Simulation summary

Q: What does DFT (r2SCAN) give for DyHg3 (P63/mmc)?
A: The principal EFG component V_zz at the Hg site is -13.8 ×10²¹ V/m², the asymmetry parameter η of the Hg EFG tensor is 0.97, the magnitude of C_Q(Hg) is 129 MHz and the highest NQR transition frequency for Hg is 73.9 MHz.

Task: estimate the HSE06 + SOC result for LaBiS3 (No. 11).
Answer: intrinsic σ/τ along the most conductive axis at 600 K 3.2e-05 ×10¹⁸ per Ω m s, second-highest principal conductivity over scattering time at 600 K without doping 1.2e-05 ×10¹⁸ per Ω m s and undoped σ/τ along the least conducting axis at 600 K 7.1e-06 ×10¹⁸ per Ω m s